{"compound": "tetragonal Co2B", "space_group": "I4/mcm, tetragonal", "system": "Ir_Co, 1 out of 16", "method": "PBEsol", "N(E) within ~0.4 eV of EF [states/eV per atom]": 1.021, "spin polarization near EF [%]": -44.07, "net magnetic moment of the simulation cell (spin only) [Bohr magnetons]": 13.48, "largest atomic spin magnetic moment [Bohr magnetons]": 1.183}
{"compound": "Sc4Pt2AuAg", "space_group": "R-3m", "system": "neutral H interstitial, 32-atom cell", "method": "PBEsol", "N(E) within ~0.4 eV of EF [states/eV per atom]": 0.719}
{"compound": "orthorhombic MgCuO2", "space_group": "Cmme, orthorhombic", "system": "V_Mg^{×}, 32-atom simulation cell", "method": "PBEsol", "N(E) within ~0.4 eV of EF [states/eV per atom]": 0.249}
{"compound": "orthorhombic LaNiGe2", "space_group": "Pnma, orthorhombic", "method": "LDA", "N(E) within ~0.4 eV of EF [states/eV per atom]": 0.415}
{"compound": "La2Fe2Al2C", "space_group": "C2/m", "system": "Lu substituting for La, 1 in 8", "method": "r2SCAN", "N(E) within ~0.4 eV of EF [states/eV per atom]": 0.688}
{"compound": "MoSi2", "space_group": "Pnma", "system": "Re substituting for Mo, 25% Re", "method": "HSE06", "N(E) within ~0.4 eV of EF [states/eV per atom]": 0.146}
{"compound": "tetragonal IrIn8O8", "space_group": "I4/mmm, tetragonal", "system": "C_i^{×}, 34-atom simulation cell", "method": "r²SCAN+D3(BJ)-ATM", "N(E) within ~0.4 eV of EF [states/eV per atom]": 0.004, "net magnetic moment of the simulation cell (spin only) [Bohr magnetons]": 0.000, "largest atomic spin magnetic moment [Bohr magnetons]": 0.000}
{"compound": "trigonal BaCuO2", "space_group": "P3121, trigonal", "method": "HSE06", "N(E) within ~0.4 eV of EF [states/eV per atom]": 0.349}
{"compound": "trigonal Rh3Ge2", "space_group": "P-3m1, trigonal", "system": "Si_Ge, 1 out of 12", "method": "optB86b-vdW", "remark": "doubtful", "N(E) within ~0.4 eV of EF [states/eV per atom]": 0.317}
{"compound": "orthorhombic La3Zn2Sn2", "space_group": "Immm, orthorhombic", "system": "V_Sn^{×}, 35-atom simulation cell", "method": "HSE06", "N(E) within ~0.4 eV of EF [states/eV per atom]": 0.719}
{"compound": "tetragonal FeGa5", "space_group": "I4/mcm, tetragonal", "system": "Zn_Ga (2-fold site), 1 out of 20", "method": "PBEsol", "N(E) within ~0.4 eV of EF [states/eV per atom]": 0.602, "spin polarization near EF [%]": -20.54, "largest atomic spin magnetic moment [Bohr magnetons]": 0.732}
{"compound": "La2IrO5", "space_group": "I-4", "method": "HSEsol", "N(E) within ~0.4 eV of EF [states/eV per atom]": 0.043, "spin polarization near EF [%]": 39.82, "largest atomic spin magnetic moment [Bohr magnetons]": 1.289}